{"formula": "K₂Hf₃O₆(O₂)", "sg": "Pmmn", "xc": "r²SCAN0", "theoretical least direct gap [eV]": 4.99, "density [g/cm³]": 5.49, "energy above competing phases [meV/atom]": 110}
{"formula": "BaSnIr2O6", "sg": "P63/m", "xc": "DFT-HSE06", "theoretical least direct gap [eV]": 3.07, "density [g/cm³]": 7.73, "energy above competing phases [meV/atom]": 19}
{"formula": "B₃O₃N", "sg": "R32", "xc": "DFT-HSE06", "theoretical least direct gap [eV]": 6.12, "density [g/cm³]": 1.02, "energy above competing phases [meV/atom]": 28}
{"formula": "SrNb₂O₄", "sg": "Pbcm", "xc": "DFT-HSE06", "theoretical least direct gap [eV]": 2.20, "theoretical band gap with spin-orbit coupling [eV]": 1.86, "density [g/cm³]": 6.05, "energy above competing phases [meV/atom]": -49}
{"formula": "BeGaAsTe", "sg": "P3m1", "xc": "HSEsol", "theoretical least direct gap [eV]": 1.55, "density [g/cm³]": 5.27, "energy above competing phases [meV/atom]": 25}
{"formula": "In₂P₂O₇", "sg": "P2₁/c", "xc": "DFT-HSE06", "theoretical least direct gap [eV]": 4.79}
{"formula": "Ga₃PTe₃", "sg": "Pc", "xc": "DFT-HSE06", "theoretical least direct gap [eV]": 0.58}
{"formula": "K₂In₂As₃", "sg": "C2/m", "xc": "DFT-r2SCAN", "theoretical least direct gap [eV]": 1.32}
{"formula": "BaWO₃F₂", "sg": "Ama2", "xc": "DFT-HSE06", "theoretical least direct gap [eV]": 5.58, "theoretical band gap with spin-orbit coupling [eV]": 5.37, "density [g/cm³]": 5.74, "energy above competing phases [meV/atom]": 30}
{"formula": "GaSbTe", "sg": "R3̄m", "xc": "DFT-HSE06", "theoretical least direct gap [eV]": 0.44}
{"formula": "RbInS₂", "sg": "C2/c", "xc": "DFT-HSE06", "theoretical least direct gap [eV]": 3.28}
{"formula": "CsGaBr₄ (cesium tetrabromogallate)", "sg": "Pnma", "xc": "DFT-r2SCAN", "theoretical least direct gap [eV]": 4.03}